Crystal; Symmetry; Method; Lowest optical phonon at the zone centre (negative if imaginary) [cm⁻¹]
AlGa2Zr6; P-62m; PBEsol; 90.23
CoCu5Ti6; Cmm2; PBEsol; 56.62
ordered Hf0.6Zr0.4C; I4/mmm; PBEsol; 95.62
Cs2SnTe4Zn2; C2/m; PET-MAD-S 1.6 (machine-learned potential); 41.12
Co4Ga3V; I4/mmm; r2SCAN; 155.0
Al2CuNi2; P3m1; SevenNet-l3i5 (machine-learned potential); 69.91
C3A; I4/mmm; SevenNet-0+D3(BJ) (machine-learned potential); 123.1
In3S6Sc; P2_1/m; PET-OMat-S (machine-learned potential); 21.64
Au2MgSn; Fm-3m; PBEsol; 61.93
Au3Bi5Sb; P31m; PET-OMat-S (machine-learned potential); 34.26
GeMo3Si5; Imm2; PBEsol; 168.6
Cr5Mo4; I4/mmm; SevenNet-0 (machine-learned potential); 92.96
Ag2CdP2S6; C2/c; MACE-MPA-0+D3(BJ) (machine-learned potential); 21.49
AuNb; Cmme; PBEsol; 44.26
Al5Ni4Ru; C2/m; PBEsol; 125.9
IrO4Ta; C2/m; PBEsol; 53.84
RuCo2Ag; P3m1; PBEsol; 68.53
Hf2InN; R3m; PET-OMat-S (machine-learned potential); 76.19
RhSbS3; P21/m; rVV10; 58.04
MgSn5Te6; C2/m; PBEsol; 48.09
AsP5Y6; C2/m; PBEsol; 124.7
Au5Ta; Amm2; PET-OMAD-S (machine-learned potential); 37.98
AsMgPd2; Pnma; PBEsol; 56.54
Al2Co3Cu; P4mm; PET-OMat-S (machine-learned potential); 137.2